Calculated properties

crystal & method & remark & lg(k$_{fwd}$/s⁻¹) at 200 °C & lg(k$_{fwd}$/s⁻¹) at 300 °C & lg(k$_{fwd}$/s⁻¹) at 400 °C \\
\hline
cleavage of the bond between Al and CH$_3$CH(CH$_2$)CH$_3$ in CpAl(CH$_3$CH(CH$_2$)CH$_3$)2* yielding CpAl(CH$_3$CH(CH$_2$)CH$_3$)* + CH$_3$CH(CH$_2$)CH$_3$* on the Al/Co-terminated CoAl(110) slab & harmonic transition-state theory on RPBE//rev-vdW-DF2 & an adsorbate's ring lies on the surface, and has nearly left its metal & 8.3 & 9.0 & 9.6 \\